Calculated properties

Pd5S2 (space group C2/c), (100) surface; RPBE; ΔE_O (RPBE): 1.514 eV; RPBE-calculated adsorption energy E_ads for OOH: 4.24 eV; RPBE-calculated ΔE_ads(O) − ΔE_ads(OOH): -2.72 eV
CsCl-type MgPd, (110) facet; RPBE; ΔE_O (RPBE): -0.04 eV; ΔE_C (RPBE): 3.53 eV; RPBE adsorption energy difference E_ads(C) − E_ads(O): 3.573 eV
RuAl2 (space group #139), (001) facet, slab: large; RPBE; ΔE_O (RPBE): -1.51 eV
InRu2O6 (space group #164), (0001) facet; RPBE; ΔE_O (RPBE): 2.89 eV; ΔE_Cl (RPBE): -0.98 eV; RPBE adsorption energy difference E_ads(O) − E_ads(Cl): 3.87 eV
Sr3CaMn2O8 (space group P4mm), (001) surface; RPBE; ΔE_O (RPBE): 2.53 eV; ΔE_Cl (RPBE): 0.24 eV; RPBE adsorption energy difference E_ads(O) − E_ads(Cl): 2.28 eV
UFe4Al8 (space group #139), (110) facet; RPBE; ΔE_O (RPBE): -1.31 eV; ΔE_N (RPBE): -0.13 eV; RPBE adsorption energy difference E_ads(N) − E_ads(O): 1.185 eV
Pt3SnBi5 (space group #157), (0001) facet; RPBE; ΔE_O (RPBE): 1.48 eV; RPBE-calculated adsorption energy E_ads for CO: -0.01 eV; RPBE-calculated ΔE_ads(O) − ΔE_ads(CO): 1.49 eV
Fe3CoB4 (space group #6), (012) facet; RPBE; ΔE_O (RPBE): -0.46 eV